crystal & space group & theory & ΔE_f [eV atom⁻¹] \\
\hline
CdIn2Se4 & I422, No. 97 & WC & -0.3 \\